Computed values

r2SCAN (VASP) gives Ga on Si's site at the triple Shockley stacking fault (5,3) on (0001) in SiC (P63mc) (4H polytype, Zhdanov numbers counted towards the Si face, charge -1, relative to its hexagonal site in the bulk on the polar fault's lower-energy side) (remark: not checked against measurements; uncertain by about 0.01 eV from the potential step across the fault) a segregation energy E_seg (negative if favorable) in locally cubic stacking, 0.9 Å from the fault center on the anion-face side of 0.139 eV, an E_seg (hexagonal stacking, 1.6 Å from the fault midplane toward the cation face) of 0.065 eV, a segregation energy E_seg (negative if favorable) in locally cubic stacking, 3.5 Å from the fault center on the anion-face side of 0.206 eV, an E_seg (cubic stacking, 4.1 Å from the fault midplane toward the cation face) of 0.122 eV and a segregation energy E_seg (negative if favorable) in locally cubic stacking, 13.5 Å from the fault center on the anion-face side of 0.307 eV.